a free-standing (001) film of 6 cation layers cut from monoclinic (P21/c) HfO2, 2×1 cell, bare, doped with 1 Mg for Hf and 1 O vacancy per 53 Å² cell, dopants in the middle layers | LDA on r2SCAN+rVV10 geometries (remark: not checked against measurements) | ΔE_sol for host + rock-salt MgO → Mg-doped host + monoclinic HfO2 2.158 eV per Mg | doping-induced change in vacuum-level offset (absolute value) 0.58 eV